Simulation summary

the gas-phase reaction W(vtms)(CO)5 → W(CO)5 + SiMe3(vinyl), vtms: vinyltrimethylsilane by a collision-limit estimate on ωB97M(2)//PBE0-D3(BJ) (remark: not checked against measurements) → upper limit of log10 k∞ (k∞ in s⁻¹) at 200 °C 1.9, upper limit of log10 k∞ (k∞ in s⁻¹) at 300 °C 5.0, upper limit of log10 k∞ (k∞ in s⁻¹) at 400 °C 7.2
2H-tungsten disulfide, Sc_W defect by r²SCAN+rVV10 → Bader charge on Sc for defect charge state q = 0 1.66 e, Bader charge on Sc for defect charge state q = -1 1.64 e, Bader charge on Sc for defect charge state q = -2 1.63 e, Bader charge on Sc for defect charge state q = -3 1.61 e
aqueous cleavage of the Si-Si bond of Si(OH)-Si across the dimer of a nine-atom cage cut from Si(100) and capped with H (a cluster model of silicon) by HF, 1 M etchant, 3 more waters treated explicitly, associative channel by ωB97M-V/C-PCM//B3LYP-D4 (remark: this method missed its lab check) → G(reactant complex) − G(separated reactants) at 25 °C 20.8 kJ mol⁻¹, relative free energy ΔG of the adduct IM1 at 25 °C (separated reactants taken as zero) 67.5 kJ mol⁻¹, relative Gibbs energy of TS2 (Si-Si cleavage, 25 °C, separated reactants = 0) 67.5 kJ mol⁻¹, Gibbs free energy change at 25 °C from the separated reactants to the second intermediate, with the bond broken and a new group bonded to the central atom 60.6 kJ mol⁻¹, ΔG(separated reactants → TS3) at 25 °C with 2 H transfers in TS3 60.4 kJ mol⁻¹, product-complex free energy at 25 °C, referenced to the free reactants -87.4 kJ mol⁻¹
rhodium ditelluride (space group No. 205), r2SCAN-relaxed structure by LAK → product of bulk resistivity and electron mean free path, ρ₀λ, for constant mean free path 15.1 ×10⁻¹⁶ Ω m²
pyrrole adsorbed on bare NiSi(010), in the setting Pnma, whose b is the shortest axis, molecular adsorbate, areal density 0.89 nm⁻² by vdW-DF2 (remark: the thin slab distorts; the surface is metastable, as it has a lower form) → d_min(C_ads-Si_surf) 1.97 Å
Li + N system (two neutral atoms in free space), lowest electronic state found, relative to the separated-atom limit by scalar-relativistic ωB97M-V (remark: not checked against measurements) → interaction energy at a separation of 0.25 Å 367.9 eV, interaction energy at a separation of 0.3 Å 242.9 eV, interaction energy at a separation of 0.35 Å 165.0 eV, interaction energy at a separation of 0.4 Å 115.1 eV, interaction energy at a separation of 0.45 Å 82.36 eV, interaction energy at a separation of 0.5 Å 60.51 eV
amorphous In-Sn-Zn oxide (In:Sn:Zn = 4:1:1) by HSE06 hybrid DFT (remark: a learned potential made the glass; not checked against measurements) → mean me* 0.218 m_e
gaseous Ni(CO)3(PF3), name: tricarbonyl(trifluorophosphine)nickel by binary-encounter-Bethe (BEB) theory on Hartree-Fock orbitals with an ωB97M-V threshold (remark: not checked against measurements; its ionization threshold is unsure; Hartree-Fock's electronic state may differ from DFT's) → maximum total electron-impact ionization cross section 15.3 Å², electron energy at the ionization cross section maximum 115 eV
Al(CH₃)₂F on Al/Ir-terminated IrAl(110) by optB88-vdW//rev-vdW-DF2 (remark: the same calculation in rev-vdW-DF2 missed its lab check) → adsorption energy (negative values indicate binding) -2.01 eV, formation energy referenced to solid Al and gas-phase CH₄, HF and H₂ -2.35 eV
*CH₃N(CH)CH₃ → *N(CH₃)₂ + *CH on the Al-terminated (110) facet of Al₃Ti by harmonic transition-state theory on rev-vdW-DF2 (remark: this method missed its lab check on barriers) → log₁₀ of the forward rate constant kf (s⁻¹) at 200 °C 7.9, log₁₀ of the forward rate constant kf (s⁻¹) at 300 °C 8.9, log₁₀ of the forward rate constant kf (s⁻¹) at 400 °C 9.6, common logarithm of the rate constant of the back reaction in s⁻¹ per site, at 300 °C and unit coverages 0.8
Mo(100) + 2.5 Cl/nm² (adsorbed on the bare surface), lateral cell area of 0.79 nm² by RPBE//r²SCAN+rVV10 (remark: r2SCAN+rVV10 missed its lab check on level shifts; r2SCAN+rVV10's magnetism here may be an artefact) → WF 4.41 eV, shift in work function (ΔΦ) caused by the surface modification 0.51 eV
a C dangling bond (backed by three Si) with added H near the interface of SiO2 on the polar faces of 4H-SiC (model 3), 0.9 Å into the 4H-SiC from interface 2, the C face, (000-1), of 4H-SiC against SiO2 by HSE06 hybrid DFT (remark: one site in one model; a lower structure may be missing; this method missed its lab check) → binding energy (positive if bound) relative to interstitial H 5.0 Å into the 4H-SiC (Fermi level at the VBM of 4H-SiC) 2.64 eV, binding energy (positive if bound) relative to interstitial H 5.0 Å into the 4H-SiC (Fermi level at mid-gap of 4H-SiC) 4.21 eV, binding energy (positive if bound) relative to interstitial H 5.0 Å into the 4H-SiC (Fermi level at the CBM of 4H-SiC) 1.82 eV
gas-phase reaction HfI4 + Si(OH)3(Si(OH)3) → Hf(Si(OH)3)I3 + SiI(OH)3, second reactant: a molecular model of an oxygen vacancy, which is an Si-Si bond; surface modeled: silica by CCSD(T)//ωB97X-D3(BJ) (remark: not checked against measurements; the pair has a much lower bound form, so the molecule may stay on the site instead; the new group bends back onto the metal, which a surface may not allow) → enthalpy change from reactants to products at 298 K 88.2 kJ mol⁻¹
bare TiN(100), reaction MoCl5 → MoCl4* + Cl* at a full inhibitor layer of pyridine (bound by pyridine → C5H4N* + ½ H2; 4.5 per nm²), 1.78 nm² cell, gas at 10 Pa by transition-state theory on r²SCAN+rVV10 (remark: not checked against measurements; each molecule is taken to wait as the bound ion; from a constrained structure, not a true saddle; its electronic state is in doubt; the adsorbed precursor is ionized, so this holds only at about one per cell; the top may be a constrained point on the way into the layer; with estimated vibrations) → kB T² d ln k/dT for the reaction from the adsorbed state at 400 °C 0.60 eV, log10(A / s⁻¹) for the reaction from the adsorbed state at 400 °C 11.3, base-10 logarithm of the unimolecular rate constant from the adsorbed state in s⁻¹ at 400 °C 6.8, lg(rf / s⁻¹) per site, reverse reaction excluded, T = 400 °C 4.1
aqueous Si-O scission with HF₂⁻ as the etching species (Si(OH)F₂-OSiH₃ cluster for SiO₂), 1 M etchant, 4 more waters treated explicitly, associative channel by LC-ωPBE-D3(BJ)/SMD//B3LYP-D4 (remark: this method missed its lab check) → Gibbs free energy barrier at 25 °C (largest rise from the reactants or any preceding minimum, including off-path minima) 36.2 kJ mol⁻¹, log10 of the Eyring rate constant per bond (s⁻¹) at 25 °C and 1 M etchant 6.5
InGaZnO₄ (amorphous), O atom (bonded to 1 Ga and 2 Zn; to 2 Ga and 2 Zn without the defect; 1.68 Å from the defect) at interstitial H (charge -1; as a hydroxyl; nearest metals Ga at 2.2 Å, Zn at 2.3 Å, Ga at 2.7 Å, Ga at 2.7 Å and In at 3.0 Å) by r2SCAN meta-GGA (remark: such values missed their lab check; a learned potential made the glass; metals trap two of the electrons, and in HSE06 such forms are almost never as stable as charge +1) → C_Q(¹⁷O) 4.21 MHz, asymmetry parameter of the nuclear quadrupole interaction 0.79